Task: estimate the r2SCAN result for Zr4CuAl2 in I4mm, #107.
Answer: CIELAB lightness 78, CIELAB red-green coordinate a* 0.00, colour coordinate b* 3 and chroma (C*ab) 3

Q: What does r2SCAN give for Sc6HfZr5 in C2/m, #12?
A: The CIELAB lightness is 77, the CIELAB red-green coordinate a* is 4, the colour coordinate b* is 2 and the chroma (C*ab) is 5.

Q: What does r2SCAN give for CuAuZn6 in P-1?
A: The CIELAB lightness is 84, the CIELAB red-green coordinate a* is 1, the colour coordinate b* is -2 and the chroma (C*ab) is 2.

Task: estimate the r2SCAN result for SrZn2Ge2 in I4/mmm, #139.
Answer: CIELAB lightness 81, CIELAB red-green coordinate a* 4, colour coordinate b* 11 and chroma (C*ab) 11

Q: What does r2SCAN give for SrCuAl in C2/m, #12?
A: The CIELAB lightness is 81, the CIELAB red-green coordinate a* is 2, the colour coordinate b* is 6 and the chroma (C*ab) is 6.

Task: estimate the r2SCAN result for UNiC2 in P4/nmm, #129.
Answer: CIELAB lightness 76, CIELAB red-green coordinate a* 4, colour coordinate b* 2 and chroma (C*ab) 4

Task: estimate the r2SCAN result for Sc3Cu4Zn2 in C2/m, #12.
Answer: CIELAB lightness 78, CIELAB red-green coordinate a* 3, colour coordinate b* 10 and chroma (C*ab) 11

Q: What does r2SCAN give for MgCoSi2 in Cmcm, #63?
A: The CIELAB lightness is 76, the CIELAB red-green coordinate a* is -3, the colour coordinate b* is 1 and the chroma (C*ab) is 3.